{"formula": "Zn₃Cu₂Gd", "sg": "P6/mmm, hexagonal", "xc": "r2SCAN", "imaginary part of the dielectric constant due to interband transitions at 0.5 eV": 106, "imaginary part of the dielectric constant due to interband transitions at 0.75 eV": 57, "imaginary part of the dielectric constant due to interband transitions at 1 eV": 28, "imaginary part of the dielectric constant due to interband transitions at 1.25 eV": 19, "imaginary part of the dielectric constant due to interband transitions at 1.5 eV": 15, "imaginary part of the dielectric constant due to interband transitions at 2 eV": 12}